a-In-Ga-O (cation ratio In:Ga = 1:2), O atom (bonded to 3 In and 1 Ga at 1.93 to 2.35 Å), quenched structure 3, no defects
functional: LAK on r2SCAN geometries
remark: such values missed their lab check; a learned potential made the glass; the sign means little, as η is near 1
quadrupole coupling C_Q of ¹⁷O: -1.29 MHz

CuAu-ordered Ga0.5Al0.5As (P-4m2), Re_Ga center, ordered phase of the alloy
functional: r2SCAN with HSE06 band edges
zero phonon line (electron capture at charge +1): 1.23 eV
relaxation energy (electron capture at charge +1): 0.10 eV
emission width at 300 K (electron capture at charge +1): 0.17 eV

formation of CCHCHCC* and adsorbed atomic carbon from CCHCHC(C)C* on iridium (211) precovered with O at an areal density of 3.7 at./nm², lateral cell area: 1.09 nm²
functional: harmonic transition-state theory on r2SCAN+rVV10//rev-vdW-DF2
remark: the same calculation in rev-vdW-DF2 missed its lab check on clean surfaces' barriers; the layer rearranges into a higher form than its reference, and a lower one may exist
log10 of the forward rate constant in s⁻¹ (200 °C): -1.1
log10 of the forward rate constant in s⁻¹ (300 °C): 1.5
log10 of the forward rate constant in s⁻¹ (400 °C): 3.3
log10 of the backward rate constant in s⁻¹ (300 °C, per site at unit coverages): -0.5

bixbyite scandia, F_O-N_O complex, charge -1, C1 symmetry, local vibrational mode: the only one, mainly a stretch of Sc-N
functional: RPBE at r2SCAN's lattice
remark: its lab check passed, but had no case like this; may lie within the host's longitudinal optical band
harmonic wavenumber: 729 cm-1

O-substituted 4H-SiC (P63mc, 2.78% of Si atoms replaced, dopant density 1.3×10²¹ cm⁻³), supercell with periodic neutral dopants, hexagonal site, 4 nearest-neighbour C, lattice vectors of the undoped host (r2SCAN), site symmetry m, scalar-relativistic (no SOC)
functional: LAK on r2SCAN geometries
remark: not checked against measurements; another form is close in energy, and other methods may prefer it; other states lie between the host-like edges
theoretical change in the band gap on doping (between the host-like band edges): 0.097 eV

hydroxylated α-Al2O3(0001), with 15.3 bridging OH per nm², band of the symmetric Hf-O stretch of O bonded to two Al and Hf (mixed with the Al-O stretch of O bonded to two Al and Hf; skeletal bend at Al bonded to six O; one mode per cell) at the reacting site after the step O-H* + O-Hf(OH)3* → (O)2Hf(OH)2* + H2O (earlier: HfCl4 binds at O-H and loses Cl as HCl, then H2O replaces the grafted group's Cl with OH, releasing HCl (three times)), 1.4 nm² cell
functional: DFT (PBEsol)
remark: the product may have lower forms
mean length of the stretching bonds: 1.961 Å

monoclinic ZrO2 (P21/c), Sn on Zr's site, charge -1, spin 1/2, about C1 symmetry, nucleus: O with 3 Zr at 2.12 to 2.21 Å, 2.53 Å from the atom with the most spin
functional: r2SCAN on HSE06 geometries
remark: this charge is never the stable one
quadrupole coupling eQVzz/h of ¹⁷O: 0.82 MHz
net spin on the atom (in its Voronoi cell): 0.043 electrons

WF6 adsorbed at the a-Si3N4 surface with 4.3 nm⁻² F and 4.3 nm⁻² NH, coverage 0.86 per nm², reacted: split into WF5 (on N) and F (on Si), 1 W-F bond opened
functional: r2SCAN+rVV10
remark: not checked against measurements; one small patch, and a learned potential made the glass; the surface is metastable, as it has a lower form; other products may be lower
reactive adsorption energy from the gas (negative if exothermic): -1.03 eV

a-In-Zn-O (cation ratio In:Zn = 1:2), Zn atom (bonded to 4 O; 3.88 Å from the defect) (the higher in coupling of 2 such) at an O vacancy (charge 0; the missing O was bonded to 4 Zn; nearest metals Zn at 1.6 Å, Zn at 1.7 Å, Zn at 1.8 Å, Zn at 2.4 Å and Zn at 3.4 Å)
functional: DFT (r2SCAN)
remark: such values missed their lab check; a learned potential made the glass
quadrupole coupling C_Q of ⁶⁷Zn: 17.7 MHz
field-gradient asymmetry η: 0.09

antimonselite (antimony triselenide), Pd_Sb center, Wyckoff 4c, CN = 5 (Se), d_avg = 2.84 Å
functional: hybrid DFT (HSE06)
remark: less sure for a partly filled d or f shell
transition level above valence band (+1/0): 0.20 eV
transition level below conduction band (+1/0): 1.24 eV
transition level above valence band (0/-1): 0.57 eV
transition level below conduction band (0/-1): 0.87 eV
transition level above valence band (-1/-3): 1.13 eV
transition level below conduction band (-1/-3): 0.31 eV

wurtzite aluminum nitride, Os_Al center, charge +2, spin 1/2, about Cs symmetry, nucleus: Al with 4 N at 1.85 to 1.97 Å, 3.15 Å from the atom with the most spin, mean of 2 alike
functional: r2SCAN on HSE06 geometries
remark: the isotropic part lacks core polarization
isotropic ²⁷Al hyperfine coupling a: 14.7 MHz
axial ²⁷Al hyperfine coupling b (A∥ = a + 2b): 2.27 MHz

Cd-substituted 4H-SiC (P63mc, 2.78% of C atoms replaced, dopant density 1.3×10²¹ cm⁻³), ordered array of neutral impurities on hexagonal (h) sites, 4 nearest-neighbor Si, pure host's r2SCAN lattice, local symmetry 3m, spin-orbit coupling neglected
functional: LAK on r2SCAN geometries
remark: not checked against measurements; another form is close in energy, and other methods may prefer it; one dopant per cell can't show mixed charge states
number of free carriers per dopant in the host's bands: 0.00

Ge(111) with one F bonded to every outermost Ge atom, etch step (*Ge)3GeF + H2O(g) + H2O(g) → (*Ge)3Ge(OH) + HF(g) + H2O(g) (H2O replacing F, with a second H2O as the proton's relay), A = 1.25 nm² per surface cell
functional: r2SCAN+rVV10
Ge-O distance at the transition state (a bond that the reaction forms): 1.83 Å
O-H distance at the transition state (a bond that the reaction forms): 1.02 Å
F-H distance at the transition state (a bond that the reaction forms): 1.32 Å
O-H distance at the transition state (a bond that the reaction breaks, shorter of two): 1.08 Å
O-H distance at the transition state (a bond that the reaction breaks, longer of two): 1.59 Å
Ge-F distance at the transition state (a bond that the reaction breaks): 2.17 Å

CH2CHCH2O on Ni(111)
functional: rev-vdW-DF2
shortest bond from adsorbate C to surface Ni: 2.00 Å
shortest bond from adsorbate O to surface Ni: 1.93 Å
longest C-H bond length within the adsorbate: 1.12 Å
longest C-C bond length within the adsorbate: 1.52 Å
C-O bond length within the adsorbate: 1.45 Å

borosilicate glass (Si30B8O72 model, Si:B = 15:4), one H2O molecule, at rest in the deepest energy well of a single cell, centered 2.08 Å from the closest atom of the undisturbed matrix, with a closest contact of 1.71 Å between O and B
functional: r2SCAN+rVV10
remark: the glass is a bond-switching model
harmonic wavenumber of the guest with the glass held still (highest mode): 3640 cm-1
harmonic wavenumber of the guest with the glass held still (2nd highest mode): 3530 cm-1
harmonic wavenumber of the guest with the glass held still (3rd highest mode): 1590 cm-1
harmonic wavenumber of the guest with the glass held still (4th highest mode): 890 cm-1
harmonic wavenumber of the guest with the glass held still (5th highest mode): 770 cm-1
harmonic wavenumber of the guest with the glass held still (6th highest mode): 460 cm-1

4H-SiC(0001), with one OH on each top Si atom, band of the Si-C stretch of CH3 bonded to Si (mixed with the rock of CH3 bonded to Si; 2 modes per cell) at the reacting site after the step O-H* + SiMe3(NMe2) → O-SiMe3* + HNMe2, 1.0 nm² cell
functional: r2SCAN+rVV10
remark: not checked against measurements; an idealized termination; the product may have lower forms
infrared intensity (per cell, field normal to the surface): 0.1 km/mol